r²SCAN+rVV10 run on 6-atom Al cluster on hydroxylated monoclinic HfO2(-111), with 2.3 terminal OH and 2.3 bridging OH per nm², lowest flat-lying form (remark: the flat form isn't level) finished: minimum intra-cluster Al-Al bond length = 2.50 angstrom, min. distance to a surface oxygen atom = 1.83 angstrom, net spin magnetization of the cluster by Hirshfeld partitioning = 0.0 μ_B, adhesion energy relative to the free cluster frozen in its supported geometry (positive = bound) = 5.23 eV